VRu3 (space group Pm-3m) (using the VCo3 cell parameters) was studied in r2SCAN, where its density of states within about 0.2 eV of the Fermi energy equals 0.768 states/eV per atom and its mean Fermi speed equals 6.432 10⁵ m/s.

Ti6Si2BC (space group C2/m) (biaxially strained by +2% in the (001) plane) was studied in r²SCAN+rVV10, where its density of states within about 0.2 eV of the Fermi energy equals 0.631 states/eV per atom.

Within revTPSS, BaCaScTiO6 (space group F-43m) is found to have a density of states within about 0.2 eV of the Fermi energy of 0.578 states/eV per atom.

Within r2SCAN, AuPd2CuSn2 (space group P3m1) (uniaxially strained by +1% along [1-100]) is found to have a density of states within about 0.2 eV of the Fermi energy of 0.294 states/eV per atom, a total energy per atom referenced to zero strain of -0.606 meV atom⁻¹ and a uniaxial stress σ (positive in tension) of -0.993 GPa.

Within MS-B86bl, Co3Ni2Cu2 (space group R3m) (P = 6 GPa) is found to have a density of states within about 0.2 eV of the Fermi energy of 0.733 states/eV per atom, an electron spin polarization in an energy window around EF of -59.73 % and a largest local spin magnetic moment μ_spin of 1.806 μ_B.

Within rMS-RPBEl, Mn2RuAuSb2 (space group P-4m2) is found to have a density of states within about 0.2 eV of the Fermi energy of 0.588 states/eV per atom, an electron spin polarization in an energy window around EF of 17.99 % and a largest local spin magnetic moment μ_spin of 3.961 μ_B.

Within LDA, Hf3Rh2PdAl3 (space group P-62m) is found to have a density of states within about 0.2 eV of the Fermi energy of 0.475 states/eV per atom.

Rh7Ag (space group Fm-3m) (biaxially strained by -1.2% in the (001) plane) was studied in vdW-DF3-opt2, where its density of states within about 0.2 eV of the Fermi energy equals 1.579 states/eV per atom, its total energy per atom referenced to zero strain equals 4.581 meV atom⁻¹ and its average of the two in-plane principal stresses (tension taken as positive) equals -4.339 GPa.

Mo6SnSi (space group P4/mmm) was studied in MS0, where its density of states within about 0.2 eV of the Fermi energy equals 0.758 states/eV per atom.

Within LDA, Ti2In3 (space group Fdd2) is found to have a density of states within about 0.2 eV of the Fermi energy of 0.677 states/eV per atom.

Sc4RhCu2Ga (space group R-3m) was studied in vdW-DF3-opt2, where its density of states within about 0.2 eV of the Fermi energy equals 0.656 states/eV per atom.

Within HSE06, zinc-blende CoN is found to have a density of states within about 0.2 eV of the Fermi energy of 0.569 states/eV per atom and a mean Fermi speed of 6.161 10⁵ m/s.

Ni3CuIn2 (space group P3m1) was studied in BEEF-vdW, where its density of states within about 0.2 eV of the Fermi energy equals 0.887 states/eV per atom.

Ir4Mn (space group R-3m) was studied in r2SCAN (remark: not the ground state), where its density of states within about 0.2 eV of the Fermi energy equals 0.825 states/eV per atom, its electron spin polarization in an energy window around EF equals 8.96 % and its largest local spin magnetic moment μ_spin equals 3.680 μ_B.

Within HSE06, PtRhNiAl3 (space group P4mm) (uniaxially strained by -1.2% along [110]) is found to have a density of states within about 0.2 eV of the Fermi energy of 0.236 states/eV per atom, a total energy per atom referenced to zero strain of 1.219 meV atom⁻¹ and a uniaxial stress σ (positive in tension) of -2.049 GPa.

Cu2Se3 (space group Immm) was studied in AM05, where its density of states within about 0.2 eV of the Fermi energy equals 0.371 states/eV per atom.

Within r²SCAN+SOC, La4SnSbTe2 (space group P2/m) is found to have a density of states within about 0.2 eV of the Fermi energy of 0.327 states/eV per atom.

Within LDA (VWN), W3Pb (space group Pm-3n) (using the W3Ge cell parameters) is found to have a density of states within about 0.2 eV of the Fermi energy of 0.525 states/eV per atom.

TiRh4Zn2Ge (space group P4/mmm) (biaxially strained by +2% in the (001) plane, cell otherwise fixed) was studied in HSE06, where its density of states within about 0.2 eV of the Fermi energy equals 0.234 states/eV per atom, its total energy per atom referenced to zero strain equals 15.34 meV atom⁻¹ and its average of the two in-plane principal stresses (tension taken as positive) equals 8.590 GPa.

Within PBEsol, Nb7Mo (space group I4/mmm) is found to have a density of states within about 0.2 eV of the Fermi energy of 1.275 states/eV per atom, a G_Hill of 26.80 GPa, a Hill-averaged Young's modulus of 76.83 GPa, a c11 of 222.7 GPa, a c12 of 205.0 GPa and a c13 of 149.7 GPa.

Y2Zn2Pb (space group P4/mbm) was studied in r2SCAN (remark: doubtful), where its density of states within about 0.2 eV of the Fermi energy equals 0.389 states/eV per atom.

Within LDA, CaAgZnSi2 (space group I-4m2) is found to have a density of states within about 0.2 eV of the Fermi energy of 0.201 states/eV per atom.

Within PBEsol, Nb2TiN3 (space group Immm) (biaxially strained by +3% in the (100) plane, cell otherwise fixed) is found to have a density of states within about 0.2 eV of the Fermi energy of 0.463 states/eV per atom, a total energy per atom referenced to zero strain of 38.88 meV atom⁻¹ and an average of the two in-plane principal stresses (tension taken as positive) of 19.42 GPa.

HfZr2Rh3 (space group Immm) (biaxially strained by -0.5% in the (001) plane) was studied in OFR2, where its density of states within about 0.2 eV of the Fermi energy equals 0.432 states/eV per atom, its total energy per atom referenced to zero strain equals 0.869 meV atom⁻¹ and its average of the two in-plane principal stresses (tension taken as positive) equals -1.490 GPa.